Formula; Symmetry; Theory; Remark; Energy of mixing ΔE_mix (reference states: W4Cr9 and Mo4Cr9, both in space group R-3m) [meV per atom]
Mo2W2Cr9; R3m; r²SCAN-L; doubtful: it includes the strain energy of another functional's geometry; 0.285